Task: estimate the rev-vdW-DF2//PBE0-D3(BJ) result for the gas-phase reaction CH2CCHC(CH2)OH → CH2CCCCH2 + H2O (remark: the same calculation in ωB97M-V missed its lab check on main-group barriers).
Answer: enthalpy barrier at 298 K for one step 290.2 kJ/mol

Task: estimate the ωB97M(2)//PBE0-D3(BJ) result for the gas-phase reaction BEtCl2 → BHCl2 + C2H4 (remark: the same calculation in ωB97M-V missed its lab check).
Answer: one-step enthalpic barrier at 298 K 186.1 kJ/mol

Q: What does ωB97M-V//PBE0-D3(BJ) give for the gas-phase reaction PH2(tBu) + H2O → PH2(OH) + isobutane (remark: not checked against measurements; the barrier from the reactants' complex may be much higher)?
A: The apparent enthalpy barrier of the single step at 298 K, relative to infinitely separated reactants is 297.7 kJ/mol, the ΔG‡ (298 K, 1 bar), one step, relative to separated reactants is 341 kJ/mol, the ΔG‡ (500 K, 1 bar), one step, relative to separated reactants is 371 kJ/mol and the ΔG‡ (700 K, 1 bar), one step, relative to separated reactants is 401 kJ/mol.

Q: What does r²SCAN-D4//ωB97X-D3(BJ) give for the gas-phase reaction HfI4 + SiH3NHSiH3 → Hf(N(SiH3)2)I3 + HI (second reactant: a molecular model of an imide bridge; surface modeled: silicon nitride) (remark: not checked against measurements; another of the model's groups binds in the highest saddle, which may lie too low)?
A: The enthalpy of activation at 298 K (singlet pathway, from separated reactants) is 61.9 kJ/mol.

Q: What does ωB97M(2)//PBE0-D3(BJ) give for the gas-phase reaction ZnH(OtBu) → Zn + tBuOH (remark: not checked against measurements)?
A: The one-step enthalpic barrier at 298 K is 269.9 kJ/mol.

Task: estimate the r²SCAN-D4//ωB97X-D3(BJ) result for the gas-phase abstraction Pt(MeCp)(CH3)3 + H → Pt(cyclo[C(CH2)CHCHCHCH])(CH3)3 + H2 (remark: the same calculation in ωB97M-V missed its lab check on activation energies).
Answer: Δ‡H at 298 K (doublet PES, referenced to separated reactants) -5.7 kJ/mol

Q: What does PBE0-D3(BJ) give for the gas-phase reaction Li(NMe2) → LiH + MeN=CH2 (remark: not checked against measurements; the saddle lies below the separated products)?
A: The one-step enthalpic barrier at 298 K is 93.1 kJ/mol and the molar entropy of activation for one step at 298 K and 1 bar is 9 J/(mol K).

Q: What does PBE0-D3(BJ) give for the gas-phase reaction InMe2(NEtMe) → InMe2(NHMe) + C2H4 (remark: not checked against measurements)?
A: The one-step enthalpic barrier at 298 K is 252.6 kJ/mol and the molar entropy of activation for one step at 298 K and 1 bar is 0 J/(mol K).

Task: estimate the r²SCAN-D4//PBE0-D3(BJ) result for the gas-phase reaction SiH(NMe2)3 + NH3 → Si(NH2)(NMe2)3 + H2 (remark: not checked against measurements; the barrier from the reactants' complex may be much higher).
Answer: apparent enthalpy barrier of the single step at 298 K, relative to infinitely separated reactants 151.5 kJ/mol

Q: What does ωB97M-V//PBE0-D3(BJ) give for the gas-phase reaction GaBr3 + H2S → GaBr2(SH) + HBr (remark: not checked against measurements; the saddle lies below the separated products; the barrier from the reactants' complex may be much higher)?
A: The apparent enthalpy barrier of the single step at 298 K, relative to infinitely separated reactants is 26.6 kJ/mol, the ΔG‡ (298 K, 1 bar), one step, relative to separated reactants is 70 kJ/mol, the ΔG‡ (500 K, 1 bar), one step, relative to separated reactants is 100 kJ/mol and the ΔG‡ (700 K, 1 bar), one step, relative to separated reactants is 130 kJ/mol.

Q: What does PW6B95-D3(BJ)//ωB97X-D3(BJ) give for the gas-phase reaction WF6 + cyclo[NHSiH2NHSiH2] → W(NHSiH2NHSiH2F)F5 (second reactant: a molecular model of a silazane ring of two Si; surface modeled: silicon nitride) (remark: not checked against measurements; a structure keeps a stray imaginary mode)?
A: The enthalpy of activation at 298 K (singlet pathway, from separated reactants) is -8.6 kJ/mol.

Q: What does PW6B95-D3(BJ)//ωB97X-D3(BJ) (ωB97X-V for some structures) give for the gas-phase oxidative addition MoCp(CO)(NO) + H2O → MoHCp(OH)(CO)(NO) (remark: the same calculation in ωB97M-V missed its lab check on activation energies)?
A: The enthalpy of activation at 298 K (singlet pathway, from separated reactants) is 6.2 kJ/mol.

Task: estimate the ωB97M-V//PBE0-D3(BJ) result for the gas-phase reaction Sn(OMe)4 + H2S → Sn(OMe)3(SH) + MeOH (remark: not checked against measurements; the reactants first form a complex; the barrier from the reactants' complex may be much higher).
Answer: apparent enthalpy barrier of the single step at 298 K, relative to infinitely separated reactants -1.6 kJ/mol, ΔG‡ (298 K, 1 bar), one step, relative to separated reactants 47 kJ/mol, ΔG‡ (500 K, 1 bar), one step, relative to separated reactants 79 kJ/mol and ΔG‡ (700 K, 1 bar), one step, relative to separated reactants 111 kJ/mol

Q: What does ωB97M(2)//PBE0-D3(BJ) give for the gas-phase reaction SiH3(NH2) → SiH2 + NH3 (remark: not checked against measurements)?
A: The one-step enthalpic barrier at 298 K is 307.9 kJ/mol.

Task: estimate the ωB97M(2)//PBE0-D3(BJ) result for the gas-phase reaction Si(iPr)(OMe)3 → SiH(OMe)3 + propene (remark: not checked against measurements).
Answer: one-step enthalpic barrier at 298 K 349.8 kJ/mol

Task: estimate the r²SCAN-D4//PBE0-D3(BJ) result for the gas-phase reaction ZrCl3(OiPr) → ZrHCl3 + Me2CO (remark: not checked against measurements; the saddle lies below the separated products; a structure keeps a stray imaginary mode).
Answer: one-step enthalpic barrier at 298 K 184.5 kJ/mol

Task: estimate the PBE0-D3(BJ) result for the gas-phase reaction Bi(NiPr2)3 → BiH(NiPr2)2 + iPrN=CMe2 (remark: not checked against measurements).
Answer: one-step enthalpic barrier at 298 K 170.5 kJ/mol and molar entropy of activation for one step at 298 K and 1 bar 3 J/(mol K)

Task: estimate the ωB97M-V//ωB97X-D3(BJ) result for the gas-phase protolysis Rh(CH2CHCH2)(CO)2 + HCOOH → Rh(HCOO)(CO)2 + CH3CHCH2 (remark: this method missed its lab check on activation energies; part of the path wasn't followed, so the barrier may be higher).
Answer: enthalpy of activation at 298 K (singlet pathway, from separated reactants) 68.5 kJ/mol

Task: estimate the r²SCAN-D4//PBE0-D3(BJ) result for the gas-phase reaction BiEt3 + H2O → BiEt2(OH) + C2H6 (remark: not checked against measurements; the barrier from the reactants' complex may be much higher).
Answer: apparent enthalpy barrier of the single step at 298 K, relative to infinitely separated reactants 135.3 kJ/mol

Task: estimate the ωB97M-V//PBE0-D3(BJ) result for the gas-phase reaction P(OEt)3 → PH(OEt)2 + MeCHO (remark: not checked against measurements).
Answer: one-step enthalpic barrier at 298 K 259.9 kJ/mol, single-step barrier height in Gibbs free energy at 298 K and 1 bar 265 kJ/mol, single-step barrier height in Gibbs free energy at 500 K and 1 bar 266 kJ/mol and single-step barrier height in Gibbs free energy at 700 K and 1 bar 268 kJ/mol

Task: estimate the PBE0-D3(BJ)//ωB97X-D3(BJ) result for the exchange reaction BCl$_{3}$(g) + SiH$_{2}$Cl$_{2}$(g) → BHCl$_{2}$(g) + SiHCl$_{3}$(g) (remark: not checked against measurements).
Answer: enthalpy of activation at 298 K (singlet pathway, from separated reactants) 77.7 kJ/mol

Q: What does PBE0-D3(BJ) give for the gas-phase reaction W(NtBu)2(NMe2)2 + H2O → W(NtBu)2(NMe2)(OH) + HNMe2 (remark: not checked against measurements; the barrier from the reactants' complex may be much higher)?
A: The apparent enthalpy barrier of the single step at 298 K, relative to infinitely separated reactants is 19.8 kJ/mol and the Eyring activation entropy of one step at 298 K and 1 bar, with separated reactants as reference is -173 J/(mol K).

Task: estimate the PBE0-D3(BJ) result for the gas-phase reaction W(NEtMe)6 + NH3 → W(NH2)(NEtMe)5 + HNEtMe (remark: not checked against measurements; the barrier from the reactants' complex may be much higher).
Answer: apparent enthalpy barrier of the single step at 298 K, relative to infinitely separated reactants 254.2 kJ/mol and Eyring activation entropy of one step at 298 K and 1 bar, with separated reactants as reference -187 J/(mol K)

Q: What does PBE0-D3(BJ) give for the gas-phase reaction Ti(nBu)Cl3 → TiHCl3 + C4H8 (C4H8: 1-butene) (remark: not checked against measurements; the saddle lies below the separated products)?
A: The one-step enthalpic barrier at 298 K is 128.2 kJ/mol and the molar entropy of activation for one step at 298 K and 1 bar is -14 J/(mol K).